## SnO (tin monoxide) (space group Pmn21, #31), 2D sheet, 3-layer slab
LDA results
valence band maximum below the vacuum level: 5.27 eV
experimental value: SnO (P4/nmm): ionisation energy = 4.65 eV (film, p-type, measured in air, photoelectron spectroscopy in air)

## InAlN2 (11-20) surface (space group R3m, #160), 9.9 Å thick layer
PET-MAD-S 1.6 (machine-learned potential) results
surface formation energy: 1.54 J/m²

## 15R-ZnS (space group R3m), B substituting for Zn (site 3 of 5), 6.67% B
PBEsol results
computed widest DOS gap near the Fermi level EF: 1.897 eV
computed gap between the highest occupied and lowest unoccupied levels: 0.000 eV
experimental value: undoped ZnS (zincblende, F-43m): band gap = 3.8 eV (direct)

## FeCoNi, film with its surfaces parallel to the (100) planes, thickness ≈ 12 Å, indexed as {0001} in the underlying hexagonal cell, Pt substituted for the outermost Co
r²SCAN results
remark: doubtful
workfunction: 5.08 eV

## Hf3NbC4 (space group R-3m), P substituting for C (next to 6 Hf), 1 in 16
r²SCAN results
substitution energy: 0.95 eV

## Li2TaSbO6 (space group R3, #146), neutral missing Sb atom (v_Sb), supercell of 40 atoms
LDA results
average nearest-neighbor outward relaxation at the defect site: 0.222 Å
largest atomic shift in the host crystal: 0.596 Å

## In3PSb2 (space group P3m1, #156), Mg atom occupying an In lattice site (Mg_In) (next to 1 P and 3 Sb), on 1 of 12 sublattice sites
PBE+D3(BJ) results
remark: doubtful: the cell isn't fully relaxed
electronic DOS in a window of about ±0.4 eV centered on the Fermi energy: 0.151 states/eV per atom

## Y2ScIn2N5 (space group Immm)
PBE results
formation energy from the elements: -0.93 eV/atom

## Ru3Ga4 (space group C2/m), (001) surface, 14.3 Å film
r²SCAN results
electronic DOS in a window of about ±0.2 eV centered on the Fermi energy: 0.747 states/eV per atom

## Ru4GeSi3 (space group R3, #146), Sb atom occupying a Si lattice site (Sb_Si), on 1 of 12 sublattice sites
MACE-MPA-0 (machine-learned potential) results
substitution energy: 1.75 eV

## BiSb3Te6 (space group Cm, #8)
PBE+D3(BJ) results
atomic volume: 32.0 Å3/atom

## YTaO4 (yttrium tantalate) (space group P21, #4), F atom occupying an O lattice site (F_O) (next to 2 Ta), with 12.5% fluorine
PBEsol results
total magnetization of the cell: 1 μB

## Ir2Pb2O7 (space group Fd-3m, #227), neutral missing Ir atom (v_Ir), 44-atom supercell, elemental reference states
MACE-MPA-0 (machine-learned potential) results
formation energy: 3.44 eV

## AlAs (aluminum arsenide) (space group Imm2, #44), neutral As on the Al site (As_Al), in-plane strain: -1.6% biaxial, plane: (110), cell size: 32 atoms, μ_Al at the Al-rich limit
PBE results
remark: doubtful: it includes the strain energy of another functional's geometry
formation energy: 3.31 eV

## TiMnZnPb (space group Pmm2)
PBEsol results
remark: doubtful
average electron speed at the Fermi level: 2.473 10⁵ m/s

## HfZrSi2 (space group P21/m), (100) surface, 15.9 Å film
vdW-DF results
electronic DOS in a window of about ±0.2 eV centered on the Fermi energy: 0.442 states/eV per atom